Computed values

According to GGA-PBEsol, a (010) film of NiCoFe (around 9 Å in thickness, indices relative to the ordered structure's axes, outermost Fe exchanged for Mn) has a mean distance to the nearest neighbour of 2.428 Å, a height between the outermost atoms of 7.081 Å and a distance from a replaced site to the nearest atom of the rest of the film of 2.491 Å. According to GGA-PBEsol, Zr substituting for Hf in HfAl3 in C2/m (1 in 8) has a density of states within about 0.4 eV of the Fermi level of 0.271 states/eV per atom. At the LAK level, A15 Mo3Ga in Pm-3n shows a density of states within about 0.4 eV of the Fermi level of 0.416 states/eV per atom. According to r2SCAN meta-GGA, a tin-for-phosphorus substitution (Sn_{P}) (next to 3 Al and 1 In) in CuPt-type AlInP2 (sublattice concentration 1/14) has a net spin moment of the cell of 1 μB and a largest spin moment on one atom of 0.281 μB. According to GGA-PBEsol, the NbTa2C3(10-10) surface in P-3m1 (8.2 Å slab) has a surface energy of 3.62 J/m2. According to GGA-PBEsol, the (010) surface of monoclinic NaOH in P21/m (15.2 Å film) has an electron affinity of 1.38 eV. At the HSE06@PBE level, a neutral vacancy on the selenium sublattice (V_{Se}) (site 2 of 6) in a sheet of Bi3SbSe6 (periodic cell with 20 atoms) (remark: doubtful) shows an electron affinity of 4.45 eV. According to r2SCAN meta-GGA, a neutral S-on-P antisite in NbPS in Immm (30-atom cell, from the pure elements) has a defect formation energy of 0.34 eV. At the WC level, AlRh3 in P63/mmc shows a density of states within about 0.4 eV of the Fermi level of 0.985 states/eV per atom. At the GGA-PBEsol level, TiO2 in Pnma shows a computed band gap of 3.13 eV. Experiment gives TiO2 (anatase, I41/amd) a band gap of 3.2 eV. According to DFT-LDA, a (001) film of hafnium(IV) carbide (film thickness ~12 Å) has a density of states within about 0.2 eV of the Fermi level of 0.150 states/eV per atom. At the PET-OMat-S (machine-learned potential) level, the (010) surface of β-Ga2Se3 in Cc (11.7 Å film) shows a surface energy of 0.28 J/m2. At the r2SCAN meta-GGA level, ScBAs2 in Cm shows a density of states within about 0.4 eV of the Fermi level of 0.219 states/eV per atom. According to DFT-LDA, BiSbTeSe2 in R3m has a volume of 27.8 Å³/atom. According to DFT-LDA, the bcc molybdenum(001) surface (6.3 Å slab) has a work function of 4.15 eV. As measured, it has a work function of 4.4 eV (single crystal, (001) face). According to GGA-PBEsol, the (10-10) surface of w-BN in P63mc (15.5 Å film) has an ionization energy of 6.51 eV. According to GGA-PBEsol, InGa2P2As in Imm2 has a volume of 22.5 Å³/atom. According to r2SCAN meta-GGA, SnZrSrBaO6 in I-4 has a volume of 14.1 Å³/atom. At the GGA-PBEsol level, the TlRbTe(010) surface in Pnma (10.2 Å slab) shows an electron affinity of 2.50 eV. At the GGA-PBE level, the dizirconium silicide(101) surface in I4/mcm (4.1 Å slab) (remark: doubtful: it includes the strain energy of another functional's geometry) shows a surface energy of 2.05 J/m2. At the GGA-PBEsol level, a neutral vacancy on the indium sublattice (V_{In}) (site 1 of 2) in AlGaIn2O6 in R3 (periodic cell with 40 atoms) shows a mean outward shift of the defect site's first shell of neighbours of 0.135 Å and a largest shift of a host atom of 0.210 Å. According to GGA-PBE, Bi3Ga4Sb in I4mm has a lattice constant a of 6.564 Å and a lattice constant c of 10.10 Å. According to GGA-PBEsol, Al3GaSb4 in P-43m has a lattice constant a of 6.155 Å, a density of 4.540 g/cm³, a mean distance to the nearest neighbour of 2.661 Å and a mean distance from Sb to its 4 nearest neighbours of 2.665 Å. At the PET-OMAD-S (machine-learned potential) level, Zr2Hf3N5 in Immm shows a volume of 11.5 Å³/atom.